Compound; Space group; Case; Theory; Remark; ⁹¹Zr Fermi contact term A_iso [MHz]
hafnium zirconate; Pc; V(Hf)-W(Hf) complex, polar orthorhombic phase, Hf and Zr in alternate (001) planes, charge -3, spin 1/2, about C1 symmetry, nucleus: Zr with 7 O at 2.04 to 2.27 Å, 3.49 Å from the atom with the most spin; DD-PBE0 on HSE06 geometries; "hardly checked against measurements for such a metal; the isotropic part is numerically unsure by about 3 MHz; the isotropic part lacks core polarization"; -6.06